DFT results

RPBE//r2SCAN+rVV10 run on hydroxylated (101) surface of α-cristobalite SiO2, 4.9 OH nm⁻², all single silanols, reaction O-SiHCl2* + H2O → O-SiHCl(OH)* + HCl (co-reactant's ligand exchange; following O-H* + SiHCl3 → O-SiHCl2* + HCl; the grafted Si is bonded to one O of the surface), 1.63 nm² surface cell (remark: r2SCAN+rVV10 missed its lab check on barriers; the saddle covers only part of the step) finished: activation barrier relative to the adsorbed state = 0.56 eV, transition-state energy relative to the separated reactants = 0.20 eV, E_b,rev referenced to the adsorbed products = 0.44 eV
optB88-vdW//r2SCAN+rVV10 run on Si(100)-(2×1), with one H on each dimer atom, carrying the product of MoO2Br2 → MoOBr2(H)* + O* (with what it took from the surface in brackets), reaction MoHOBr2* + H2 → MoH2OBr* + HBr, 1.18 nm² supercell (remark: not checked against measurements) finished: activation energy from the adsorbed state = 1.01 eV, transition-state energy relative to the separated reactants = 0.93 eV, reaction energy with the products still adsorbed, referenced to the separated reactants = 0.57 eV, ΔE, separated reactants → separated products = 0.87 eV, by-product desorption energy = 0.30 eV